Computed values

Compound & Symmetry & Method & Calculated band gap E$_g$ [eV] & experimental value \\
\hline
ZnGa$_4$Se$_5$ & P3m1, trigonal & HSE06+D3 & 1.12 & - \\
CuBe4Al & F-43m & r2SCAN & 0.00 & - \\
SrCd$_2$Sb$_2$ & Pnma, orthorhombic & HSE06 & 0.77 & - \\
Zr$_3$Co$_3$CuSnBi$_2$ & Imm2, orthorhombic & HSE06 & 0.68 & - \\
BaZrO$_3$ & Pm$\bar{3}$m, cubic & r²SCANh & 4.59 & BaZrO3 (cubic perovskite, Pm-3m): band gap = 5.3 eV \\
PbLa$_3$Pd$_3$AuO$_{10}$ & Pm, monoclinic & r2SCAN & 1.19 & - \\
ThGeO4 & I41/amd & HSE06 & 5.84 & - \\
LiCa$_3$Mg$_5$P$_5$S & P3m1, trigonal & HSE06 & 1.03 & - \\
ScRhO$_3$ & R$\bar{3}$, rhombohedral & DD-RSH-CAM with spin-orbit coupling & 4.41 & - \\
BaFe$_3$PtSb$_{12}$ & R$\bar{3}$, rhombohedral & r2SCAN & 0.53 & - \\
CuMgHg2GaTe5 & C2221 & HSE06 & 1.06 & - \\
NF3 & P-3 & HSE06 & 8.82 & - \\
ScGaNb$_2$O$_8$ & P2, monoclinic & HSE06 & 4.60 & - \\
CsBC$_5$ & P$\bar{6}$m2, hexagonal & HSE06 & 0.71 & - \\
KGeAs & P63mc & HSE06 & 0.92 & - \\
TiAlB$_4$ & P6/mmm, hexagonal & r2SCAN & 0.00 & - \\